HSE06 on r2SCAN geometries predicts that a Ga atom (bonded to 5 O at 1.89 to 1.99 Å) in amorphous-phase InGaZnO4 (defect-free quenched configuration #7) (remark: such values missed their lab check; a learned potential made the glass) has a ⁷¹Ga quadrupole coupling constant (C_Q) of -15.1 MHz.